First-principles data

Within PBE+D3(BJ), 2H-AlN (10-10) (10.7 Å thick layer) (remark: doubtful: it includes the strain energy of another functional's geometry) is found to have a surface energy σ of 2.66 J m-2.